ordered HfSnTe0.5S1.5Se2, freestanding sheet / PET-OMat-S (machine-learned potential) / mixing energy relative to isostructural HfSnS2Se2 and HfSnTe2Se2 sheets -5.360 meV atom⁻¹
HfSnTeSSe2, sheet / SevenNet-l3i5 (machine-learned potential) / mixing energy relative to isostructural HfSnS2Se2 and HfSnTe2Se2 sheets -4.345 meV atom⁻¹
ordered HfSnTe1.5S0.5Se2, freestanding sheet / PET-OMat-S (machine-learned potential) / mixing energy relative to isostructural HfSnS2Se2 and HfSnTe2Se2 sheets -0.057 meV atom⁻¹